Simulation summary

According to r2SCAN on r2SCAN+rVV10 geometries, a surface Ge atom (bonded to H and 3 Si; 0.4 Å below the adsorbate-free surface's top heavy atom) beside reacted HBr (split into Br (on Si) and H (on Ge)) on bare Si0.5Ge0.5(100), with buckled dimers (p(2×2)) (coverage 0.82 per nm²) (remark: one random arrangement of the alloy; other products may be lower) has a Bader charge of Ge (ground state) of 0.09 e and a Bader charge of Ge (with the core hole, counting its charge) of -0.53 e.

According to RPBE ΔSCF on r2SCAN+rVV10 geometries, a surface Pd atom (bonded to 9 Pd, and to N of the adsorbate; 0.2 Å above the adsorbate-free surface's top heavy atom; one of 2 alike) beside the adsorbed product of the step Ti(NMe2)4 → Ti(NMe2)3* + NMe2* on bare Pd(111) (coverage 0.95 per nm²) (remark: its lab check passed, but had no case like this; the product may have lower forms) has a core-level Pd 3d5/2 binding energy (from the Fermi level, calibrated to one measured line) of 335.22 eV and a core-level Pd 3d5/2 binding-energy shift (relative to the substrate's own line) of 0.13 eV.

According to HSE06 on r2SCAN geometries, an In atom (bonded to 6 O; 2.61 Å from the defect) at interstitial H (charge -1; as a hydroxyl; nearest metals Ga at 2.5 Å, In at 2.6 Å, In at 2.7 Å, In at 3.0 Å and In at 3.2 Å) in a-In–Ga–Zn–O with cation ratio In:Ga:Zn = 2:3:1 (remark: such values missed their lab check, which had only other elements; a learned potential made the glass; it may ionize in a larger cell; metals trap two of the electrons, and in HSE06 such forms are almost never as stable as charge +1) has a quadrupole coupling C_Q of ¹¹⁵In of -117 MHz.

At the DFT-HSE06 level, a complex of a P-on-Si substitution and a Ti-on-Hf substitution in HfSiO₄ (hafnium silicate) [I4₁/amd, tetragonal] (charge -2, spin 1/2, about C1 symmetry, nucleus: O with 1 Si at 1.62 Å, 1 Ti at 2.05 Å and 1 Hf at 2.21 Å, 2.05 Å from the atom with the most spin) shows an isotropic ¹⁷O hyperfine coupling a of 6.05 MHz, an axial ¹⁷O hyperfine coupling b (A∥ = a + 2b) of -1.28 MHz, a net spin on the atom (in its Voronoi cell) of 0.015 electrons, a net s spin on the atom (in its PAW sphere) of -0.001 electrons and a net p spin on the atom (in its PAW sphere) of -0.001 electrons.

According to rev-vdW-DF2, Al(N(CH3)2) adsorbed on Al/Co-terminated CoAl(110) precovered with 14.3 Al per nm² (0.91 nm² cell) (remark: this method missed its lab check on clean surfaces) has a formation energy (against Al(s), CH4(g), NH3(g) and H2(g)) of 0.60 eV and a change in adsorption energy from the clean surface (positive if weaker) of 0.60 eV.

According to PBEsol ΔSCF on r2SCAN geometries, a complex of a C-on-O substitution and a Si-on-Al substitution in sapphire (alumina) (charge -3, atom: Si with 1 C at 1.70 Å and 2 O at 1.80 Å, part of the defect) (remark: such values missed their lab check; the frozen core may make Si's shifts 10 to 20% too large) has a core-level Si 2p binding-energy shift (relative to Si on Al's site at charge +1) of -5.94 eV.

At the harmonic transition-state theory on rev-vdW-DF2 level, the reaction Ir(MeCp)(cod)* + O* → Ir(cyclo[C(CH2)CHCHCHCH])(cod)* + OH* on Ir(111) precovered with 5.0 O per nm² (1.61 nm² cell, cod: 1,5-cyclooctadiene) (remark: this method missed its lab check on clean surfaces' barriers; may be too fast, as any rise to the separated fragments isn't counted) shows a log10 of the forward rate constant in s⁻¹ (200 °C, per site at unit coverages) of -1.3, a log10 of the forward rate constant in s⁻¹ (300 °C, per site at unit coverages) of 1.2 and a log10 of the forward rate constant in s⁻¹ (400 °C, per site at unit coverages) of 2.9.

According to transition-state theory on PBEsol with r2SCAN+rVV10's prefactor, Zr/Cu(100), single adatom at a close-packed step (remark: the same calculation in r2SCAN+rVV10 missed its lab check on barriers; the adatom is metastable, as it's lower once it enters or rearranges the surface) has a rate per path of hopping along the step's foot (25 °C) of 2.4e+07 s⁻¹, a rate per path of hopping along the step's foot (100 °C) of 2.4e+08 s⁻¹, a rate per path of hopping along the step's foot (250 °C) of 3.5e+09 s⁻¹ and a rate per path of hopping along the step's foot (400 °C) of 1.5e+10 s⁻¹.

At the RPBE level, Cu diffusion along the coincidence interface of Ru(0001) with Al-terminated α-Al2O3(0001) (matched at 3:1 surface cells, rotated by 30°, Al2O3 strained by -1.6% and -1.6%) (remark: the same calculation in r2SCAN missed its lab check; an idealized interface; the cell's two interfaces act on each other across the thin layer) shows an activation energy including any defect formation (along [2-1-10]) of 3.11 eV and an activation energy including any defect formation (along [01-10]) of 3.11 eV.

According to rev-vdW-DF2, the reaction Zr(cyclo[C(CH3)CHCCHCH])(CH3O)(MeCp)(CH3)* → Zr(CH3O)(MeCp)(CH3)* + cyclo[C(CH3)CHCCHCH]* on Al-terminated D023-ZrAl3(110) has a Zr-C distance in the transition state (breaking bond) of 3.14 Å, a magnitude of the transition state's imaginary frequency (rigid slab) of 84 cm-1, a net Bader charge on the adsorbate in the transition state of -1.79 e and a zero-point correction to the forward barrier of -0.09 eV.

According to PBEsol on r2SCAN geometries, Hf on Ta's site in amorphous Ta50C25N25 (mean over sites) (remark: not checked against measurements; a learned potential made the glass) has a substitution energy (against bulk Hf and bulk Ta) of -0.51 eV.

According to DFT-HSE06, a N3≡Ga• dangling bond near the SiO₂/GaN polar-face interfaces (0.7 Å into the GaN from interface 1, the Ga face, (0001), of GaN against SiO2, total charge 0, reaction: among the atoms of Ga-H + HF, a step that breaks Ga-H and F-H and forms Ga-F, Ga-H and H-H) (remark: one path at one site in one model; a more direct path may be much lower; an end point may not be fully relaxed; the path dips below its start; not checked against measurements) has a forward barrier of 0.21 eV.

According to ωB97M-V/C-PCM//B3LYP-D4, the aqueous cleavage of the Si-O bond of Si(OH)F2-OSiH3 (a cluster model of SiO2) by water (6 further explicit waters, in pure water, associative path) (remark: this method missed its lab check) has a Gibbs energy of the reactant complex relative to the separated reactants (25 °C) of 20.2 kJ/mol, a Gibbs energy of the first transition state relative to the separated reactants (Si-O forms, 25 °C) of 29.7 kJ/mol, a Gibbs energy of the first intermediate relative to the separated reactants (adduct, 25 °C) of 23.2 kJ/mol, a Gibbs energy of the second transition state relative to the separated reactants (H transfer, 25 °C) of 27.0 kJ/mol, a Gibbs energy of the second intermediate relative to the separated reactants (adduct, 25 °C) of 25.1 kJ/mol and a Gibbs energy of the third transition state relative to the separated reactants (Si-O breaks and H transfer, 25 °C) of 36.0 kJ/mol.

According to TASK on r2SCAN geometries, InAlP2 (P-4m2) with Ge on 12.5% of the Al sites (1.4×10²¹ cm⁻³) (ordered alloy, periodic array of neutral dopants, at the undoped r2SCAN lattice, no spin-orbit coupling) (remark: not checked against measurements; other states lie between the host-like edges; the band edge that is followed isn't the host's outermost in this method) has a computed change in the band gap on doping (between the host-like band edges) of -0.014 eV.

According to DFT-r2SCAN, WC (tungsten carbide) [P6̄m2, hexagonal] (WC-type structure, under a constant hydrostatic pressure of 4 GPa, in tension along [0001], other stresses relaxed, stress and strain counted from the hydrostatic state) has a stiffness of the softest long-wavelength acoustic wave (at 10% tensile strain) of 203.1 GPa and a stiffness of the softest long-wavelength acoustic wave (at 12.5% tensile strain) of 169.0 GPa.

At the RPBE on rescaled PBEsol geometries level, the (331) surface plane of Co (cobalt) [Fm3̄m, cubic] (unreconstructed, vicinal to (111)) (remark: not checked against measurements) shows a work function of 4.30 eV. When Co (fcc, Fm-3m) is measured, the work function is 5 eV.

At the ωB97M-V/SMD//B3LYP-D4 level, the aqueous cleavage of the Si-N bond of Si(NH2)3-NH2 (a cluster model of silicon nitride) by F⁻ (2 further explicit waters, etchant at 1 mol/L, associative path) (remark: this method missed its lab check) shows a Gibbs energy of the product complex relative to the separated reactants (25 °C) of -3.9 kJ/mol.

At the ωB97M-V//r2SCAN+rVV10 level, the reaction O-ZrCl3* + H2O → O-ZrCl2(OH)* + HCl (co-reactant's ligand exchange; following O-H* + ZrCl4 → O-ZrCl3* + HCl; the grafted Zr is bonded to one O and two OH of the surface) on hydroxylated (0001) surface of hexagonal La₂O₃ with 10.0 OH groups per nm² (1.20 nm² cell) (remark: not checked against measurements) shows an adsorption energy before reaction (negative if bound) of -0.89 eV, a reaction energy (from the separated reactants to the separated products) of 0.61 eV, a reaction energy (from the separated reactants to the adsorbed products, before desorption) of 0.11 eV and a desorption energy of the gaseous product of 0.50 eV.

At the ωB97M-V/C-PCM//B3LYP-D4 level, the aqueous cleavage of the Si-O bond of SiF3-OSi(OH)F2 (a cluster model of SiO2) by HF2⁻ (3 further explicit waters, etchant at 1 mol/L, associative path) (remark: this method missed its lab check; the change with temperature is unreliable) shows a log10 of the Eyring rate per bond in s⁻¹ (80 °C, 1 mol/L of etchant) of 8.7.

At the r2SCAN+rVV10 level, wurtzite GaN with 16.7% Ca and 16.7% Zr on the cation sublattice ((0001) film at -2% biaxial strain, one quasi-random Ga32Ca8Zr8N48 cell) (remark: not checked against measurements) shows a static permittivity perpendicular to c (at fixed strain) of 11.40 and a static permittivity along c (at fixed strain) of 13.24.

At the DD-RSH-CAM level, a Pt-on-Ge substitution in cristobalite-like germanium diselenide [I4̄2d, tetragonal] shows a distance from the Pt atom to its nearest neighbour, Se (charge -2) of 2.44 Å, a displacement of the Pt atom from the lattice site (charge -2) of 0.03 Å, a distance from the Pt atom to its nearest neighbour, Se (charge -3) of 2.43 Å, a displacement of the Pt atom from the lattice site (charge -3) of 0.62 Å, a distance from the Pt atom to its nearest neighbour, Se (charge -4) of 2.45 Å and a displacement of the Pt atom from the lattice site (charge -4) of 0.81 Å.

At the DFT-PBEsol level, the band of the Zn-C stretch of CH2 bonded to C and Zn (one mode per cell) at the reacting site after the step ZnEt2 → ZnEt* + Et* on bare (110)-oriented Mo (1.1 nm² cell) (remark: such values missed their lab check in r2SCAN+rVV10; the product may have lower forms) shows a harmonic wavenumber of 494 cm-1.

According to transition-state theory on PBEsol with r2SCAN+rVV10's prefactor, a single Ti adatom on Au(100) (remark: the same calculation in r2SCAN+rVV10 missed its lab check on barriers; the adatom is metastable, as it's lower once it enters or rearranges the surface; functionals disagree on its spin) has a rate per path of hopping in the easiest direction (25 °C) of 6.3e-09 s⁻¹, a rate per path of hopping in the easiest direction (100 °C) of 0.00010 s⁻¹, a rate per path of hopping in the easiest direction (250 °C) of 6.1 s⁻¹ and a rate per path of hopping in the easiest direction (400 °C) of 2700 s⁻¹.

At the r2SCAN+rVV10 level, the reaction O-H* + Si3H8 → O-SiH2(SiH3)* + SiH4 (first ligand exchange) on SiO₂(101) (α-cristobalite, 4.9 single silanols/nm²) (1.63 nm² cell) shows a zero-point correction to the activation barrier (from the adsorbed state) of -0.06 eV, a zero-point correction to the transition-state energy (relative to the separated reactants) of -0.03 eV, a zero-point correction to the adsorption energy before reaction of 0.03 eV and a zero-point correction to the reaction energy (from the separated reactants to the separated products) of -0.06 eV.

At the DFT-PBEsol level, the band of the skeletal bend at N bonded to two C and two Ga (mixed with the skeletal bend at Ga bonded to four N; rock of CH3 bonded to N; the higher in wavenumber of 2 such; one mode per cell) at the reacting site after the step Hf(NMe2)4 → Hf(NMe2)3* + NMe2* on clean GaN(101̄0) (1.0 nm² cell) (remark: not checked against measurements; the product may have lower forms; rough, from few k-points) shows an infrared intensity (per cell, summed over both in-plane directions) of 7.3 km/mol.

According to r2SCAN+rVV10, the reaction HCl(g) → Cl(surface) + 1/2 H2(g) on clean (2×2) adatom-reconstructed Si(111) surface, with rest atoms, after uptake of 7.8 Cl atoms/nm² (1.53 nm² cell) (remark: this method missed its lab check on metals; a rebuilt layer, which a real surface needn't reach) has a mean reaction energy (from zero up to this coverage) of -1.76 eV.

According to DD-RSH-CAM, interstitial Mo in MgZn7Se8 [F-43m] (an ordered alloy) (remark: a lower state may be missing; less sure for a partly filled d or f shell; this method missed its lab check) has a transition level above valence band (+3/+2) of 1.06 eV, a transition level below conduction band (+3/+2) of 2.14 eV, a transition level above valence band (+2/+1) of 1.82 eV, a transition level below conduction band (+2/+1) of 1.38 eV, a transition level above valence band (+1/0) of 2.71 eV and a transition level below conduction band (+1/0) of 0.49 eV.

At the r2SCAN+rVV10 level, the reaction Ca* + 2 F* + 2 pyridine(g) → Ca vacancy + CaF2(py)2(g) (py = pyridine) at a top Ca atom (originally bonded to 7 F) on (111) CaF₂ surface (1.52 nm² cell) (remark: not checked against measurements) shows an overall reaction energy per atom removed of 4.50 eV.

At the DFT-PBEsol level, random substitution of aluminum by germanium in Al₃Sc (scandium trialuminide) [Pm3̄m, cubic] (5.8 per 100 lattice sites, or 8% of the Al sites) shows a root-mean-square displacement of the atoms from their lattice sites of 0.04 Å and a largest principal strain against the perfect crystal at equal volume (in any cell, uncertain by up to 2 points) of 0.2 %.

According to LAK on r2SCAN geometries, a Ga atom (bonded to 5 O; to 4 O without the defect; 3.20 Å from the defect) at an O vacancy (charge +2; the missing O was bonded to 3 Ga; nearest metals Ga at 1.9 Å, Ga at 2.4 Å, Ga at 2.7 Å, Ga at 3.0 Å and Ga at 3.2 Å) in a-Ga₂O₃ (remark: such values missed their lab check; a learned potential made the glass) has a quadrupole coupling C_Q of ⁷¹Ga of -16.3 MHz.

According to ωB97M-V with measured sublimation enthalpies, the reaction Rh(EtCp)(cod)(g) + 30 HCOOH(g) → Rh(s) + 45 CO(g) + 51/2 H2(g) + 15 H2O(g) (cod: 1,5-cyclooctadiene) (remark: this method missed its lab check) has a reaction enthalpy at 298 K of 29.10 eV.

At the ωB97M-V//ωB97X-D3(BJ) level, the gas-phase ligand exchange ZrF4 + SiH2I2 → ZrF3I + SiH2FI (remark: not checked against measurements) shows a reaction enthalpy at 298 K of -14.8 kJ/mol, a Gibbs energy of reaction at 100 °C and 1 bar of -20.9 kJ/mol, a Gibbs energy of reaction at 200 °C and 1 bar of -22.4 kJ/mol, a Gibbs energy of reaction at 300 °C and 1 bar of -23.9 kJ/mol and a Gibbs energy of reaction at 400 °C and 1 bar of -25.3 kJ/mol.